Calculations on rhombohedral C4Cl3CoO4Si (R3, no. 146) (at 1.5 GPa) with PBEsol0 yield a calculated minimum vertical band gap of 6.098 eV.
With DFT (r2SCAN), we obtain for Ca2ZnSb2 (C2/m) an average first-shell bond length around the Sb site of 3.276 Å.